Calculations on Y6MgZn5 (space group Immm, No. 71) with r2SCAN meta-GGA yield a color coordinate L* of 76, a colour parameter a* of 1, a b* coordinate in CIELAB colour space of 0.00 and a C*ab of 1.

With r2SCAN meta-GGA, we obtain for MoGaGe (space group P3_212, No. 153) a color coordinate L* of 76, a colour parameter a* of -1, a b* coordinate in CIELAB colour space of 0.00 and a C*ab of 1.

Calculations on AgGa (space group P-6m2, No. 187) with r2SCAN meta-GGA yield a color coordinate L* of 92, a colour parameter a* of 0.00, a b* coordinate in CIELAB colour space of 3 and a C*ab of 3.

Calculations on Hf4PdAu (space group P4/mmm, No. 123) with r2SCAN meta-GGA yield a color coordinate L* of 79, a colour parameter a* of 1, a b* coordinate in CIELAB colour space of 4 and a C*ab of 4.

Calculations on Pd6AuAs (space group C2/m, No. 12) with r2SCAN meta-GGA yield a color coordinate L* of 81, a colour parameter a* of 1, a b* coordinate in CIELAB colour space of 6 and a C*ab of 6.

With r2SCAN+rVV10, we obtain for Sr4SbAs2 (space group I-42d, No. 122) a color coordinate L* of 57, a colour parameter a* of -3, a b* coordinate in CIELAB colour space of -17 and a C*ab of 17.

Calculations on Ba3Pd6Sb2As (space group P-3m1, No. 164) with r2SCAN+rVV10 yield a color coordinate L* of 69, a colour parameter a* of 4, a b* coordinate in CIELAB colour space of 3 and a C*ab of 5.

Calculations on TaNi6Cu5 (space group P2/m) with r2SCAN meta-GGA yield a color coordinate L* of 84, a colour parameter a* of 0.00, a b* coordinate in CIELAB colour space of 5 and a C*ab of 5.

With r2SCAN meta-GGA, we obtain for Chevrel-phase DyMo6S8 a color coordinate L* of 73, a colour parameter a* of -1, a b* coordinate in CIELAB colour space of 6 and a C*ab of 6.

With r2SCAN meta-GGA, we obtain for Ga3Sn5 (space group P4/mmm, No. 123) a color coordinate L* of 94, a colour parameter a* of 3, a b* coordinate in CIELAB colour space of -1 and a C*ab of 3.

With r2SCAN meta-GGA, we obtain for Zr2RhAu (space group Amm2, No. 38) a color coordinate L* of 76, a colour parameter a* of 2, a b* coordinate in CIELAB colour space of 2 and a C*ab of 3.

Calculations on ScZr3In4 (space group P4/mmm, No. 123) with r2SCAN meta-GGA yield a color coordinate L* of 74, a colour parameter a* of 1, a b* coordinate in CIELAB colour space of 0.00 and a C*ab of 1.